DFT results

We ran r²SCAN with HSE06 band edges on the SiGe (110)–Zr3Ir interface (remark: this method failed its lab check) and found that its ΦBn is 0.54 eV and its ΦBp is 0.49 eV.
When the diamond (001)–ZrRu2 interface is calculated with r²SCAN with HSE06 band edges (remark: this method failed its lab check), the ΦBn is 3.76 eV and the ΦBp is 1.53 eV.
We ran r²SCAN with HSE06 band edges on the Si (111)–PdSi interface, with interfacial Li (remark: this method failed its lab check) and found that its ΦBn is 0.38 eV and its ΦBp is 0.74 eV.
When a film of Mo (110) on HfO2 (110) (polar orthorhombic hafnia structure) is calculated with r²SCAN+rVV10 with HSE06 band edges, the ΦBn is 2.15 eV.
When VNi2Ga on Ge(001) is calculated with r²SCAN with HSE06 band edges (remark: this method failed its lab check), the ΦBn is 0.53 eV and the ΦBp is 0.13 eV.
In the lab, Ni on ZrO2 shows a Schottky barrier for electrons of 3.2 eV (ALD film on (100) Si, internal photoemission). When a film of Ni (111) on ZrO2 (001) (baddeleyite structure) is calculated with r²SCAN+rVV10 with HSE06 band edges, the ΦBn is 1.43 eV.
When a film of CuZn (110) on HfO2 (101) (tetragonal zirconia structure) is calculated with r²SCAN+rVV10 with HSE06 band edges, the ΦBn is 2.29 eV.
We ran r²SCAN with HSE06 band edges on ZrZn2 on F-terminated diamond(001) (remark: this method failed its lab check) and found that its ΦBn is 0.56 eV and its ΦBp is 4.74 eV.